Ti-V-Pd compound TiV<sub>5</sub>Pd<sub>2</sub> in P-4m2, #115, Sc substituting for Ti, 1 of 4 replaced
functional: hybrid DFT (HSE06)
substitution energy: 0.83 eV

Ti<sub>8</sub>CN<sub>3</sub> in P-4m2, #115, B substituting for N (site 1 of 2), 1 of 6 replaced
functional: LAK
remark: doubtful: it includes the strain energy of another functional's geometry
substitution energy: 3.37 eV

MgZn5SeTe5 in P3m1, Sb substituting for Mg, 1 in 4
functional: DFT (PBEsol)
substitution energy: 3.80 eV

Nb4NiAs in P4/mcc, Ta substituting for Nb, 1 in 16
functional: PET-OMat-S (machine-learned potential)
substitution energy: 0.00 eV

Sr-Mg-Au-Ga compound SrMg<sub>2</sub>AuGa in I4mm, #107, Ca substituting for Mg, 1 of 10 replaced
functional: hybrid DFT (HSE06)
substitution energy: 0.23 eV

Mg-Ru-In compound MgRuIn<sub>2</sub> in Cmcm, #63, Ag substituting for Ru, 1 of 6 replaced
functional: DFT (LDA)
remark: doubtful: it includes the strain energy of another functional's geometry
substitution energy: -0.29 eV

strontium calcium gold nitride SrCaAuN in P2<sub>1</sub>/m, #11, Ba substituting for Ca, 1 of 8 replaced
functional: BEEF-vdW
remark: doubtful: it includes the strain energy of another functional's geometry
substitution energy: 1.00 eV

Cd2In3AlO8 in R-3m, Ge substituting for In, 1 in 6
functional: hybrid DFT (HSE06)
remark: doubtful: it includes the strain energy of another functional's geometry
substitution energy: 0.77 eV

CdRh2O4 in I41/amd, Pt substituting for Rh, 1 in 8
functional: vdW-DF-cx
substitution energy: 1.68 eV

Rb2NaInI4 in P2/m, Zn substituting for In, 1 in 4
functional: DFT (r2SCAN)
substitution energy: 1.50 eV

Ca-Pt-Zn compound Ca<sub>3</sub>PtZn<sub>8</sub> in R-3m, #166, Ag substituting for Zn (6-fold site), 1 of 32 replaced
functional: DFT (r2SCAN)
substitution energy: 0.13 eV

TiSi2 in P3212, Mn substituting for Ti, 1 in 9
functional: hybrid DFT (HSE06)
substitution energy: 2.80 eV

AgNCO in P2<sub>1</sub>/m, #11, Ca substituting for Ag, 1 of 8 replaced
functional: rVV10
substitution energy: -3.84 eV

Ba-Mg-Bi compound Ba<sub>2</sub>MgBi<sub>2</sub> in C2/c, #15, Na substituting for Mg, 1 of 6 replaced
functional: SevenNet-l3i5 (machine-learned potential)
substitution energy: 0.26 eV

tungsten titanium carbide WTi<sub>3</sub>C<sub>4</sub> in I4/mmm, #139, vanadium substituting for W, 1 of 4 replaced
functional: DFT (r2SCAN)
substitution energy: -0.59 eV

V<sub>2</sub>CS<sub>2</sub> in R-3m, #166, Se substituting for S, 1 of 14 replaced
functional: optB88-vdW
remark: doubtful: it includes the strain energy of another functional's geometry
substitution energy: 0.67 eV